Computed values

Task: estimate the mBEEF result for the (112̄0) face of rhombohedral AlBiS₂ (R3̄m) (5.2 Å film) (remark: doubtful: it includes the strain energy of another functional's geometry).
Answer: specific surface energy 0.4 J/m2

Q: What does r2SCAN meta-GGA give for a neutral Vac_Mg center (site 2 of 2) in rhombohedral Mg₂Zn₅S₇ (R3m) (42-atom cell) (remark: doubtful: the moment doesn't fit the electron count, so bands are partly filled on this k-mesh)?
A: The total magnetization of the cell is 1.854 Bohr magnetons and the highest spin magnetic moment among all atomic sites is 0.355 Bohr magnetons.

Q: What does HSE06 hybrid DFT give for Cu2CdSiSe4 (Pmn21)?
A: The theoretical maximum gap around the Fermi energy is 1.587 eV and the theoretical HOMO-LUMO energy gap ΔEHL is 1.587 eV.

Q: What does optB88-vdW give for tetragonal TaSn₂ (I4/mcm)?
A: The DOS near EF (about ±0.2 eV) is 0.591 states/eV per atom.

Task: estimate the DFT (PBEsol) result for orthorhombic CdSnHg₂Se₄ (Pmn2₁).
Answer: ΔEf -0.3 eV per atom

Q: What does PBEsol+SOC give for the (001) face of orthorhombic Pt₅NiCu₆ (Immm) (5.7 Å film)?
A: The highest spin magnetic moment among all atomic sites is 0.482 Bohr magnetons and the largest orbital moment magnitude on any atom is 0.132 Bohr magnetons.

Q: What does DFT-LDA give for the (100) face of tetragonal Pb₄GeTe₅ (I4) (15.0 Å film)?
A: The ionization energy is 5.0 eV.

Q: What does HSE06 hybrid DFT give for the (101̄0) face of trigonal Pt₂Ga₂Al (P3̄m1) (11.0 Å film)?
A: The vacuum work function is 4.8 eV.

Q: What does DFT (PBEsol) give for Nb4WMo (P2/m)?
A: The V/N is 17 Å³/atom.

Task: estimate the MACE-MPA-0 (machine-learned potential) result for monoclinic NbAu₅ (P2/m) (remark: doubtful: it relaxed to a cell whose proportions differ from the given one's by over 8%).
Answer: V/N 18 Å³/atom

Task: estimate the HISS result for the (110) face of tetragonal Co₂NiGa₃ (P4/mmm) (7.9 Å film) (remark: doubtful).
Answer: vacuum work function 4.5 eV

Q: What does BEEF-vdW give for S substituting for Br in Ag3Br2Cl2 (P-1) (1 in 10) (remark: doubtful: it includes the strain energy of another functional's geometry)?
A: The substitution energy E_sub is 1.5 eV.

Task: estimate the PBEsol+DMFT result for the (110) face of cubic MgNi₂Al (Fm3̄m) (4.1 Å film).
Answer: highest long-lived on-site d-electron moment in the paramagnetic (PM) phase 0.050 Bohr magnetons, largest instantaneous d-electron local moment 0.918 Bohr magnetons and mass enhancement m*/m 1.242

Task: estimate the r2SCAN+D3(BJ) result for Te substituting for S (3-fold site) in NaH2S2O4 (C2) (1 in 8).
Answer: theoretical maximum gap around the Fermi energy 2.616 eV and theoretical HOMO-LUMO energy gap ΔEHL 2.616 eV

Task: estimate the r2SCAN+rVV10 result for a neutral B interstitial in Mg3Y3RhPd2 (P31m) (27-atom cell, from the pure elements).
Answer: formation energy 1.0 eV

Q: What does PBEsol+DMFT give for rhombohedral KRuO₃ (R3̄m)?
A: The highest long-lived on-site d-electron moment in the paramagnetic (PM) phase is 0.276 Bohr magnetons, the largest instantaneous d-electron local moment is 1.617 Bohr magnetons and the mass enhancement m*/m is 1.258.